With DFT (PBEsol), we obtain for Ti4NbC4 in I4/m, No. 87 a wavenumber of the lowest-lying optical phonon at the Brillouin zone centre (negative if imaginary) of 181.3 1/cm. With TM, we obtain for Al2B3N5 in Imm2, No. 44 (-1% equibiaxial strain in (001)) a strain energy per atom of 2.694 meV atom⁻¹ and a mean biaxial stress (tension positive) of -5.466 GPa.